Simulation summary

crystal & space group & case & theory & remark & result & experiment \\
\hline
tetragonal SnMgO₂ & P4/nmm & - & LDA & - & volume 13.9 Å³/atom & - \\
orthorhombic SiGe & Imm2 & (100) biaxial strain, ε = -2.25% & Tersoff (force field) & - & energy relative to the unstrained cell 13.54 meV/atom; mean in-plane stress, positive in tension -4.652 GPa & - \\
orthorhombic Ag₃Li₃Sn₂ & Pmm2 & - & PET-OMAD-S (machine-learned potential) & without LO-TO splitting & highest zone-center phonon frequency 398 cm-1 & - \\
hexagonal BaTl₂ & P6₃/mmc & - & GGA-PBEsol & - & lattice constant a 5.257 Å; lattice constant c 8.349 Å; density 9.077 g/cm³; mean distance to the nearest neighbour 3.246 Å & - \\
ZrTiC2 & R-3m & - & GGA-PBE & - & density of states within about 0.2 eV of the Fermi level 0.152 states/eV per atom; mean Fermi velocity 5.538 10⁵ m/s & - \\
Ag3CdNiSe4 & P-43m & spins alternating (110) planes & GGA-PBE & - & density 5.915 g/cm³; mean distance to the nearest neighbour 2.566 Å & - \\
monoclinic Ce₃HfO₈ & C2/m & - & HSE03 & - & calculated smallest direct gap 3.432 eV & - \\
Si₂AsP & - & 2D form, ε_biax = -1% in plane & HSE06@PBE & doubtful & ionization energy 5.94 eV & - \\
Ta2NbMoCo8 & P3m1 & - & PET-OMat-S (machine-learned potential) & - & bulk modulus 206 GPa & - \\
Ba3CaN2O & P4/mmm & - & MACE-MPA-0 (machine-learned potential) & - & elastic constant C44 20.05 GPa; Poisson's ratio (Hill average) 0.301; longitudinal speed of sound in a polycrystal 4.070 km/s; transverse speed of sound in a polycrystal 2.171 km/s; elastic Debye temperature 247.4 K & - \\
WMnB8 & P2/m & on the lattice of CrMnB8 & GGA-PBE & - & mean distance to the nearest neighbour 1.775 Å; mean distance from the W site to its 12 nearest neighbours 2.209 Å & - \\
trigonal GeSSe & P3m1 & - & PET-MAD-S 1.6+D3(BJ) (machine-learned potential) & - & lowest optical phonon at the zone centre (negative if imaginary) 137.9 cm⁻¹ & - \\
rhombohedral In₄Se₃S & R3m & pressurized to 4 GPa & PBE+D3(BJ) & - & mean electron effective mass 0.08 m_e & - \\
orthorhombic GeSnO₄ & Cmmm & - & GGA-PBE & - & lowest optical phonon at the zone centre (negative if imaginary) 119.9 cm⁻¹ & - \\
Ga3Al3AsSb5 & P3m1 & - & LDA & - & density 4.926 g/cm³; mean distance to the nearest neighbour 2.587 Å; lattice constant a 4.263 Å; lattice constant c 20.86 Å; mean distance from the As site to its 4 nearest neighbours 2.531 Å & - \\
NaCl-type RbBr & - & - & r²SCAN & - & density 3.305 g/cm³; mean distance to the nearest neighbour 3.463 Å; lattice constant a 6.927 Å; mean distance from the Rb site to its 6 nearest neighbours 3.463 Å & density = 3.35 g/cm³ (face-centred cubic), a = 6.85 Å (rock-salt, 298 K) \\
RbAu3Se2 & P-3m1 & +3.6% biaxial strain in the (0001) plane & revPBE & - & calculated smallest direct gap 2.511 eV & - \\
Ga5AlN6 & Cm & - & PET-MAD-S 1.6 (machine-learned potential) & - & volume 11.2 Å³/atom & - \\
monoclinic In₂GaAlN₄ & Cm & - & MACE-MPA-0 (machine-learned potential) & - & volume 13.3 Å³/atom & - \\
MnFe2Pt & P3m1 & - & SevenNet-0 (machine-learned potential) & - & formation energy 0.11 eV/atom & - \\
L12 TiPd3 & Pm-3m & - & r²SCAN & - & mean Fermi velocity 2.648 10⁵ m/s & - \\
BaHfSbBi & R3m & - & GGA-PBE & - & lattice constant a 4.412 Å; lattice constant c 23.89 Å; density 7.998 g/cm³; mean distance to the nearest neighbour 3.111 Å & - \\
tetragonal SnP & - & -3% (001) biaxial strain, out-of-plane dimension fixed & WC & - & density of states within about 0.2 eV of the Fermi level 0.225 states/eV per atom; mean Fermi velocity 14.39 10⁵ m/s; energy relative to the unstrained cell 31.31 meV/atom; mean in-plane stress, positive in tension -8.256 GPa & - \\
tetragonal LiPt₆Pd & P4/mmm & uniaxial strain ∥ [001]: -2% & vdW-DF-cx & - & density of states within about 0.2 eV of the Fermi level 1.060 states/eV per atom & - \\